At the r2SCAN+rVV10 shifted to the HSE06 gap level, ZnH2SBr2 (Cmc21) shows a zero-frequency electronic refractive index of 1.88, a high-frequency dielectric constant of 3.53, a refractive index at 589 nm of 1.93, a long-wavelength birefringence of 0.089, a birefringence Δn at 589 nm of 0.101 and an Abbe value of 24.
At the r2SCAN+U shifted to the HSE06 gap level, NaCrV2O7 (C2) shows a zero-frequency electronic refractive index of 2.11, a high-frequency dielectric constant of 4.44, a refractive index at 589 nm of 2.19, a long-wavelength birefringence of 0.095, a birefringence Δn at 589 nm of 0.098 and an Abbe value of 18.
At the r2SCAN shifted to the HSE06 gap level, BaS4O13 (C2/c) shows a zero-frequency electronic refractive index of 1.60, a high-frequency dielectric constant of 2.56, a refractive index at 589 nm of 1.61, a long-wavelength birefringence of 0.015, a birefringence Δn at 589 nm of 0.016 and an Abbe value of 70.
At the r2SCAN shifted to the HSE06 gap level, InGeTaO6 (P-31c) shows a zero-frequency electronic refractive index of 2.03, a high-frequency dielectric constant of 4.14, a refractive index at 589 nm of 2.08, a long-wavelength birefringence of 0.108, a birefringence Δn at 589 nm of 0.116 and an Abbe value of 35.
According to r2SCAN+U shifted to the HSE06 gap, K2MnF5·H2O (P21/m) has a zero-frequency electronic refractive index of 1.45, a high-frequency dielectric constant of 2.11, a refractive index at 589 nm of 1.46, a long-wavelength birefringence of 0.037, a birefringence Δn at 589 nm of 0.040 and an Abbe value of 64. Measurements on it find a refractive index of 1.424 (single crystal, at 620 nm, greatest principal value).
At the r2SCAN shifted to the HSE06 gap level, RbNaMoO4 (P21/m) shows a zero-frequency electronic refractive index of 1.71, a high-frequency dielectric constant of 2.93, a refractive index at 589 nm of 1.74, a long-wavelength birefringence of 0.052, a birefringence Δn at 589 nm of 0.056 and an Abbe value of 34.
At the r2SCAN+U shifted to the HSE06 gap level, Fe2GaO2(BO3) (Pbam) shows a zero-frequency electronic refractive index of 1.92, a high-frequency dielectric constant of 3.69, a refractive index at 589 nm of 1.96, a long-wavelength birefringence of 0.051, a birefringence Δn at 589 nm of 0.056 and a direct optical absorption onset E_onset at 1 μm⁻¹ of 3.80 eV.
At the r2SCAN shifted to the HSE06 gap level, BiCd2O2(PO4) (Cmc21) shows a zero-frequency electronic refractive index of 1.95, a high-frequency dielectric constant of 3.80, a refractive index at 589 nm of 1.99, a long-wavelength birefringence of 0.071, a birefringence Δn at 589 nm of 0.080 and an Abbe value of 32.
At the r2SCAN+U shifted to the HSE06 gap level, Ca2WMoO6 (C2/m) shows a zero-frequency electronic refractive index of 2.32, a high-frequency dielectric constant of 5.40, a refractive index at 589 nm of 2.44, a long-wavelength birefringence of 0.029, a birefringence Δn at 589 nm of 0.093 and a direct optical absorption onset E_onset at 1 μm⁻¹ of 1.78 eV.
According to r2SCAN+rVV10 shifted to the HSE06 gap, Rb2PuCl5 (Pnma) has a zero-frequency electronic refractive index of 1.68, a high-frequency dielectric constant of 2.82, a refractive index at 589 nm of 1.70, a long-wavelength birefringence of 0.012, a birefringence Δn at 589 nm of 0.017 and an Abbe value of 48.
At the r2SCAN shifted to the HSE06 gap + spin-orbit coupling level, TlPbI2Br (Cmcm) shows a zero-frequency electronic refractive index of 2.52, a high-frequency dielectric constant of 6.33, a refractive index at 589 nm of 2.85, a long-wavelength birefringence of 0.212, a birefringence Δn at 589 nm of 0.367 and a direct optical absorption onset E_onset at 1 μm⁻¹ of 2.32 eV.
At the r2SCAN+U shifted to the HSE06 gap level, FrV(SO4)2 (P-3) shows a zero-frequency electronic refractive index of 1.65, a high-frequency dielectric constant of 2.72, a refractive index at 589 nm of 1.67, a long-wavelength birefringence of 0.008, a birefringence Δn at 589 nm of 0.011 and an Abbe value of 41.